Calculated properties

vdW-DF2 gives cobalt(III) chloride (CoCl3) (space group R-3) a polycrystalline shear modulus in the Voigt-Reuss-Hill approximation of 13.46 GPa, an aggregate Young's modulus Y (VRH) of 34.47 GPa, an elastic constant C11 of 79.47 GPa, an elastic constant C12 of 22.09 GPa and an elastic constant C13 of 8.61 GPa.

rev-vdW-DF2 predicts that Sn3S5Te (space group P31m) has a polycrystalline shear modulus in the Voigt-Reuss-Hill approximation of 18.75 GPa, an aggregate Young's modulus Y (VRH) of 46.98 GPa, an elastic constant C11 of 105.5 GPa, an elastic constant C12 of 29.97 GPa and an elastic constant C13 of 15.24 GPa.

MACE-MPA-0 (machine-learned potential) gives Zr2MoN (space group Immm) a polycrystalline shear modulus in the Voigt-Reuss-Hill approximation of 61.57 GPa, an aggregate Young's modulus Y (VRH) of 164.6 GPa, a ν (Hill average) of 0.336, a polycrystalline P-wave velocity of 5.888 km s⁻¹, a transverse wave speed cT in a polycrystalline solid of 2.923 km s⁻¹ and a Debye temperature from elastic constants of 381.0 K.

SevenNet-0 (machine-learned potential) gives HgMg5S4Se2 (space group P3m1) a polycrystalline shear modulus in the Voigt-Reuss-Hill approximation of 15.54 GPa, an aggregate Young's modulus Y (VRH) of 42.06 GPa, an elastic constant C11 of 71.60 GPa, an elastic constant C12 of 40.22 GPa, an elastic constant C13 of 34.15 GPa and an elastic constant C33 of 69.32 GPa.

MACE-MPA-0 (machine-learned potential) gives Pt2Ti (space group I4_1/amd) a polycrystalline shear modulus in the Voigt-Reuss-Hill approximation of 93.53 GPa, an aggregate Young's modulus Y (VRH) of 247.2 GPa, an elastic constant C11 of 329.1 GPa, an elastic constant C12 of 198.9 GPa, an elastic constant C13 of 176.2 GPa and an elastic constant C33 of 320.3 GPa.

PET-OMat-S (machine-learned potential) predicts that Cr6InSi (space group Pm-3) has a polycrystalline shear modulus in the Voigt-Reuss-Hill approximation of 90.02 GPa, an aggregate Young's modulus Y (VRH) of 231.8 GPa, an elastic constant C11 of 312.0 GPa, an elastic constant C12 of 117.1 GPa, an elastic constant C44 of 85.38 GPa and a ν (Hill average) of 0.288.

PET-MAD-S 1.6+D3(BJ) (machine-learned potential) predicts that Sc2H2FBr3 (space group P3m1) has a polycrystalline shear modulus in the Voigt-Reuss-Hill approximation of 24.87 GPa, an aggregate Young's modulus Y (VRH) of 62.66 GPa, an elastic constant C11 of 147.2 GPa, an elastic constant C12 of 48.16 GPa, an elastic constant C13 of 9.51 GPa and an elastic constant C33 of 44.19 GPa.

rVV10 gives silicon disulfide (SiS2) (space group P4_2/nmc) a polycrystalline shear modulus in the Voigt-Reuss-Hill approximation of 20.65 GPa, an aggregate Young's modulus Y (VRH) of 52.33 GPa, an elastic constant C11 of 172.5 GPa, an elastic constant C12 of -5.41 GPa and an elastic constant C13 of 12.56 GPa.

PBEsol predicts that V7AlN2 (space group Fm-3m) has a polycrystalline shear modulus in the Voigt-Reuss-Hill approximation of 88.19 GPa, an aggregate Young's modulus Y (VRH) of 235.1 GPa, an elastic constant C11 of 376.9 GPa, an elastic constant C12 of 163.5 GPa, an elastic constant C44 of 77.64 GPa and a ν (Hill average) of 0.333.

PET-OMat-S (machine-learned potential) gives RuTiO3 (space group R-3m) a polycrystalline shear modulus in the Voigt-Reuss-Hill approximation of 19.44 GPa, an aggregate Young's modulus Y (VRH) of 56.21 GPa, an elastic constant C11 of 194.8 GPa, an elastic constant C12 of 139.6 GPa, an elastic constant C13 of 202.0 GPa and an elastic constant C33 of 298.0 GPa.

rigid-ion Morse (force field) predicts that TiFe2NiO6 (space group R3) has a polycrystalline shear modulus in the Voigt-Reuss-Hill approximation of 105.9 GPa, an aggregate Young's modulus Y (VRH) of 272.3 GPa, an elastic constant C11 of 365.9 GPa, an elastic constant C12 of 149.8 GPa, an elastic constant C13 of 133.8 GPa and an elastic constant C33 of 339.4 GPa.

MACE-MPA-0 (machine-learned potential) gives Ti3V3MoNi (space group R-3) a polycrystalline shear modulus in the Voigt-Reuss-Hill approximation of 32.04 GPa, an aggregate Young's modulus Y (VRH) of 88.24 GPa, an elastic constant C11 of 169.4 GPa, an elastic constant C12 of 104.0 GPa, an elastic constant C13 of 93.75 GPa and an elastic constant C33 of 156.6 GPa.

SevenNet-l3i5 (machine-learned potential) gives ScSb2O4Cl (space group P4/mmm) (on the lattice of LuSb2O4Cl) a polycrystalline shear modulus in the Voigt-Reuss-Hill approximation of 34.40 GPa, an aggregate Young's modulus Y (VRH) of 88.95 GPa, an elastic constant C11 of 177.6 GPa, an elastic constant C12 of 103.5 GPa, an elastic constant C13 of 25.80 GPa and an elastic constant C33 of 75.96 GPa.

PET-OMAD-S (machine-learned potential) predicts that tantalum phosphide (TaP) (space group Fm-3m) has a polycrystalline shear modulus in the Voigt-Reuss-Hill approximation of 63.92 GPa, an aggregate Young's modulus Y (VRH) of 172.9 GPa, an elastic constant C11 of 401.1 GPa, an elastic constant C12 of 92.30 GPa, an elastic constant C44 of 32.01 GPa and a ν (Hill average) of 0.352.

r2SCAN+D3(BJ) predicts that C2N2S3 (space group Pnma) has a polycrystalline shear modulus in the Voigt-Reuss-Hill approximation of 6.48 GPa, an aggregate Young's modulus Y (VRH) of 16.45 GPa and a ν (Hill average) of 0.269.

SevenNet-0 (machine-learned potential) predicts that PtSTe (space group F-43m) has a polycrystalline shear modulus in the Voigt-Reuss-Hill approximation of 3.38 GPa, an aggregate Young's modulus Y (VRH) of 9.69 GPa, an elastic constant C11 of 24.73 GPa, an elastic constant C12 of 23.57 GPa, an elastic constant C44 of 8.68 GPa and a ν (Hill average) of 0.433.